- KYHf2O6 (P4/mmm): PBE heat of formation -3.20 eV/atom
- KCaF3 (Pm-3m): r2SCAN+D4 average volume per atom 17.3 Å³/atom